First-principles data

At the r2SCAN+rVV10 level, melt-quenched amorphous Ta15.8Ti6.4Ge6.1Nb2.1O69.7 (remark: a learned potential made the glass) shows a volumetric mass density of 5.889 g/cc, a Young's modulus E of 84.2 GPa, a mean number of nearest neighbours around a cation of 5.27, a mean bond distance of 1.908 Å and a ΔE_form of -2.81 eV/atom.
At the r2SCAN+rVV10 level, melt-quenched amorphous Nb15.6Ta10.7Si2.6O71.1 (remark: a learned potential made the glass) shows a volumetric mass density of 5.115 g/cc, a Young's modulus E of 70.4 GPa, a mean number of nearest neighbours around a cation of 5.34, a mean bond distance of 1.921 Å and a ΔE_form of -2.90 eV/atom.
At the r2SCAN+rVV10 level, melt-quenched amorphous Hf14.2La8.8Ti8.8Al3.5O64.6 (remark: a learned potential made the glass) shows a volumetric mass density of 6.717 g/cc, a Young's modulus E of 117 GPa, a mean number of nearest neighbours around a cation of 6.19, a mean bond distance of 2.164 Å and a ΔE_form of -3.62 eV/atom.
According to r2SCAN+rVV10, melt-quenched amorphous Sn19.8Ge9.6In4.8O65.9 (remark: a learned potential made the glass) has a volumetric mass density of 6.002 g/cc, a Young's modulus E of 106 GPa, a mean number of nearest neighbours around a cation of 5.49, a mean bond distance of 2.018 Å and a ΔE_form of -1.73 eV/atom.
According to r2SCAN+rVV10, melt-quenched amorphous Si26.1Ba3.5Ti3.1B2.1O65.2 (remark: a learned potential made the glass) has a volumetric mass density of 2.665 g/cc, a Young's modulus E of 53.7 GPa, a mean number of nearest neighbours around a cation of 4.30, a mean bond distance of 1.845 Å and a ΔE_form of -3.01 eV/atom.
According to r2SCAN+rVV10, melt-quenched amorphous Al22.9Hf11.1Y2.3Sr1.9O61.8 (remark: a learned potential made the glass) has a volumetric mass density of 5.568 g/cc, a Young's modulus E of 145 GPa, a mean number of nearest neighbours around a cation of 5.40, a mean bond distance of 2.006 Å and a ΔE_form of -3.44 eV/atom.
At the r2SCAN+rVV10 level, melt-quenched amorphous Sb3Te7 (remark: a learned potential made the glass) shows a volumetric mass density of 5.888 g/cc, a Young's modulus E of 20.9 GPa, an average CN of 2.61, a mean bond distance of 2.904 Å and a ΔE_form of 0.0226 eV/atom.
At the r2SCAN+rVV10 level, amorphous Nb41La39Al20 oxide (remark: a learned potential made the glass) shows a volumetric mass density of 5.111 g/cc, a Young's modulus E of 79.9 GPa, a mean number of nearest neighbours around a cation of 6.07, a mean bond distance of 2.204 Å and a ΔE_form of -3.30 eV/atom.
At the r2SCAN+rVV10 level, melt-quenched amorphous Hf22.5Sr16.3O61.2 (remark: a learned potential made the glass) shows a volumetric mass density of 7.141 g/cc, a Young's modulus E of 92.9 GPa, a mean number of nearest neighbours around a cation of 6.27, a mean bond distance of 2.308 Å and a ΔE_form of -3.57 eV/atom.
According to r2SCAN meta-GGA, amorphous Fe55Co22B13Mo10 (remark: a learned potential made the glass) has a volumetric mass density of 8.036 g/cc, an average CN of 12.3, a mean bond distance of 2.528 Å and a ΔE_form of 0.105 eV/atom.
At the r2SCAN+rVV10 level, melt-quenched amorphous Hf28.5Al9.5O43.4N18.6 (remark: a learned potential made the glass) shows a volumetric mass density of 8.532 g/cc, a Young's modulus E of 165 GPa, a mean number of nearest neighbours around a cation of 5.62, a mean bond distance of 2.063 Å and a ΔE_form of -2.96 eV/atom.
At the r2SCAN+rVV10 level, melt-quenched amorphous Zr18.6Hf9.3Al6.5O65.6 (remark: a learned potential made the glass) shows a volumetric mass density of 6.268 g/cc, a Young's modulus E of 141 GPa, a mean number of nearest neighbours around a cation of 6.13, a mean bond distance of 2.078 Å and a ΔE_form of -3.60 eV/atom.
According to r2SCAN+rVV10, melt-quenched amorphous (Hf0.67Si0.33)O2 (remark: a learned potential made the glass) has a volumetric mass density of 6.951 g/cc, a Young's modulus E of 102 GPa, a mean number of nearest neighbours around a cation of 5.39, a mean bond distance of 1.982 Å and a ΔE_form of -3.44 eV/atom.
At the r2SCAN+rVV10 level, melt-quenched amorphous Zn28.3Zr10.9In4.3O56.5 (remark: a learned potential made the glass) shows a volumetric mass density of 5.711 g/cc, a Young's modulus E of 105 GPa, a mean number of nearest neighbours around a cation of 4.88, a mean bond distance of 2.054 Å and a ΔE_form of -2.23 eV/atom.
At the r2SCAN meta-GGA level, amorphous titanium-copper (52 at.% Ti and 48 at.% Cu) (remark: a learned potential made the glass) shows a volumetric mass density of 6.352 g/cc, an average CN of 12.2, a mean bond distance of 2.734 Å and a ΔE_form of 0.0229 eV/atom.
According to r2SCAN meta-GGA, melt-quenched amorphous nickel-boron-phosphorus (60 at.% Ni, 18 at.% B and 22 at.% P) (remark: a learned potential made the glass) has a volumetric mass density of 6.949 g/cc, an average CN of 10.1, a mean bond distance of 2.347 Å and a ΔE_form of -0.270 eV/atom.